Ni₄Pd in I4/mmm was studied in r2SCAN, where its transverse speed of sound in a polycrystal equals 3.025 km/s and its elastic Debye temperature equals 446.2 K.